Calculated properties

At the r²SCAN+rVV10 level, orthorhombic MnLa<sub>2</sub>KO<sub>5</sub> in Immm shows a density of states within about 0.4 eV of the Fermi energy of 0.171 states/eV per atom, a spin polarisation near the Fermi level of 100 % and a highest spin moment of any atom of 3.524 Bohr magnetons. According to DFT (r2SCAN), indium replacing magnesium (InMg) (3-fold site) in monoclinic Zn<sub>4</sub>Mg<sub>7</sub>Ca<sub>3</sub> in C2/m (site fraction 1/21) has a density of states within about 0.4 eV of the Fermi energy of 0.510 states/eV per atom. According to SCAN+rVV10, a neutral tin monovacancy (VSn) (site 3 of 6) in monoclinic ordered Sn<sub>0.6</sub>Ge<sub>0.3</sub>Si<sub>0.1</sub> in Cm (30-site supercell) has a density of states within about 0.4 eV of the Fermi energy of 0.263 states/eV per atom. At the hybrid DFT (HSE06) level, platinum replacing rhodium (PtRh) (11-fold site) in hexagonal Rh<sub>6</sub>ScP<sub>4</sub> in P-6 (site fraction 1/18) shows a density of states within about 0.4 eV of the Fermi energy of 0.311 states/eV per atom. At the DFT (r2SCAN) level, Ir5ZnAl4 in P4/mmm shows a density of states within about 0.4 eV of the Fermi energy of 0.144 states/eV per atom. At the r²SCAN+SOC level, tetragonal Ta<sub>3</sub>Si in I-4 shows a density of states within about 0.4 eV of the Fermi energy of 0.597 states/eV per atom. At the WC level, MgYPd5AsP in P4mm shows a density of states within about 0.4 eV of the Fermi energy of 0.292 states/eV per atom. According to DFT-PBEsol, tetragonal ordered CaIn<sub>0.5</sub>Ga<sub>0.5</sub>N in P4mm (remark: doubtful) has a density of states within about 0.4 eV of the Fermi energy of 0.125 states/eV per atom.